At the optB86b-vdW level, tetragonal Sr3Au2O4Cl2 in I4/mmm, #139 shows a formation energy from the elements of -1.9 eV/atom.
At the HSE06, of the electrons alone, at long wavelengths level, orthorhombic PbBiO2Br in Cmcm, #63 shows a double refraction of 0.140 and an index of refraction of 2.290.
According to r2SCAN+D4, monoclinic GeWO4 in Cc, #9 has a calculated Kane parameter E_p for the transition across the lowest direct bandgap of 0.00 eV and a calculated optical absorption edge minus bandgap of 0.77 eV.
At the DFT-HSE06 level, orthorhombic KInCl4 in Pnna, #52 shows a calculated band-gap energy of 5.2 eV.